According to r²SCAN, IrCaRbH₆ (No. 216) has a highest zero-field quadrupole resonance frequency of the H nuclei of 0.061 MHz.
At the HSE level, As₂S₅ (No. 15) shows a calculated bandgap energy of 2.19 eV. Experiment gives As2S5 (amorphous) an optical gap of 2.2 eV (optical absorption edge).